antimony cluster (n = 4) on a monolayer MoTe2 support, most favorable lying-down configuration by r²SCAN+rVV10 → shortest Sb-Sb bond length in the cluster 2.77 Å, shortest distance to a surface Te atom 3.64 Å, Bader net charge on the supported cluster (positive = electron-deficient) 0.05 e, Hirshfeld-partitioned net spin moment on the supported cluster 0.1 μB, adhesion energy relative to the free cluster frozen in its supported geometry (positive = bound) 0.76 eV
a-InGaZnO4 (low density, 5.24 g/cc), Zn atom (with a share of the trapped electrons; neighbours O at 1.89 and 1.95 Å; nearest metal Zn at 2.56 Å; 1.77 Å from the defect) at an O vacancy with one H 3.7 Å away (charge -1; as H on metal; the missing O was bonded to 1 In and 2 Zn; the metals nearest to the vacant site are In at 1.7 Å, Zn at 1.8 Å, Zn at 1.9 Å, Zn at 2.5 Å and Zn at 3.2 Å) by r²SCAN ΔSCF (remark: not checked against measurements; a learned potential made the glass; metals trap two of the electrons, and in HSE06 such forms are almost never as stable as charge +1; without the cell's charged background, about 0.2 eV higher per unit of positive charge) → ΔBE(Zn 2p) relative to the Zn mean in the defect-free film 0.15 eV
o-HfO2 (Pca2_1), defect pair of a hydrogen interstitial defect and lanthanum replacing hafnium, charge -2, C1 symmetry, local vibrational mode: the highest of 3 by PBEsol at r²SCAN's lattice → vibrational frequency in the harmonic approximation 1429 cm^-1
clean tungsten (110) surface, ordered monolayer of the carboxylic acid C13H23F3O2 (R-COOH → RCOO* + ½ H2, R = 12,12,12-trifluorododecyl), Γ = 4.04 molecules nm⁻², 2/cell by rev-vdW-DF2 (remark: this kind of calculation missed its lab check; a carboxylate has bent over, and binds through its carbon too) → film thickness from the topmost atom of the uncoated substrate to the topmost atom of the monolayer, ignoring hydrogen 15.0 Å
wurtzite AlN (P6_3mc), defect pair of zirconium replacing aluminum and boron replacing aluminum, charge -1, spin 1, about Cs symmetry, nucleus: N with 1 B at 1.45 Å, 2 Al at 1.91 Å and 1 Zr at 2.13 Å, 2.13 Å from the atom with the most spin by HSE (remark: sensitive to the k-mesh) → nitrogen-14 hyperfine interaction tensor eigenvalue closest to zero 8.30 MHz, nitrogen-14 hyperfine interaction tensor eigenvalue with the middle absolute value 8.48 MHz, largest-magnitude principal component of the nitrogen-14 hyperfine interaction 12.1 MHz, core spin-polarisation contribution to the ¹⁴N Fermi contact term -0.53 MHz
amorphous SiO2 with 4.1 OH/nm², band of the symmetric C-H stretch of CH2 bonded to two C (one mode per cell) at the reacting site before the step O-H* + O-Ru(EtCp)* → (O)2Ru* + EtCpH (earlier: Ru(EtCp)(dmpd) binds at O-H and loses dmpd as Hdmpd; dmpd = 2,4-dimethylpentadienyl), supercell cross-section 1.5 nm² by r²SCAN+rVV10 (remark: such values missed their lab check in r2SCAN+rVV10; one small patch, and a learned potential made the glass) → vibrational frequency in the harmonic approximation 2988 cm^-1, anharmonic vibrational frequency in the Morse approximation 2859 cm^-1, harmonic frequency ω of the deuterated analog (D for H) 2178 cm^-1
single Bi adatom on clean GaN(10-10), no reaction with the surface by rev-vdW-DF2 (remark: the same calculation in r2SCAN+rVV10 missed its lab check) → binding energy relative to the free atom (positive = bound) 2.27 eV
AlH3(N(CH3)3) on the Al-covered Mo(110) surface (14.3 Al nm⁻²), cell cross-section 1.12 nm^2 by RPBE//rev-vdW-DF2 (remark: the same calculation in rev-vdW-DF2 missed its lab check on clean surfaces) → binding energy to the surface (negative if bound) -0.83 eV
reaction 5/2 AlH3(N(CH3)3)(g) + 1/4 [CuCl]4(g) → CuAl2(s) + 1/2 AlHCl2(g) + 5/2 N(CH3)3(g) + 7/2 H2(g) by rev-vdW-DF2 (remark: this method missed its lab check, putting depositions too far uphill) → reaction energy (electronic) -1.42 eV, Gibbs free energy of reaction at 200 °C and 1 bar partial pressure of each gas -3.69 eV, Gibbs free energy of reaction at 300 °C and 1 bar partial pressure of each gas -4.13 eV, Gibbs free energy of reaction at 400 °C and 1 bar partial pressure of each gas -4.58 eV
amorphous Si3N4 slab bearing 4.3 NH2 and 4.3 NH per square nanometer of surface, band of the umbrella of CH3 bonded to N (6 modes per cell) at the reacting site after the step N-H* + Hf(NMe2)4 → N-Hf(NMe2)3* + HNMe2, supercell cross-section 1.2 nm² by r²SCAN+rVV10 (remark: not checked against measurements; one small patch, and a learned potential made the glass; the product may have lower forms) → IR intensity per cell from the dynamic dipole normal to the surface 1.1 km/mol
cubic diamond (C), defect pair of nitrogen on a lattice site and germanium on a lattice site, charge-state-specific ground-state geometry by HSE → defect relaxation volume in charge state +1 at E_F = E_VBM 10.3 Å³, relaxation volume ΔV_rel of the +1 charge state, Fermi energy at the conduction band edge 11.2 Å³, slope of defect formation energy vs. (001) biaxial tensile strain, charge state +1, Fermi level at VBM -533 meV/%, strain derivative of the defect formation energy for uniaxial stress along [110] (tensile strain positive), charge state +1, E_F at the VBM, minimum over defect orientations -274 meV/%, max ∂E_form/∂ε for [110] uniaxial stress, tension positive, maximum taken over orientations, charge state q = +1, ε_F = VBM -254 meV/%
rhombohedral BaTiO3 (R3m), Na on Ti's site by r²SCAN → no. of unpaired e⁻ (charge 0) 1, no. of unpaired e⁻ (charge -1) 0.0, no. of unpaired e⁻ (charge -3) 0.0, m_loc(Na), q = 0, PAW-sphere projection 0.00 μB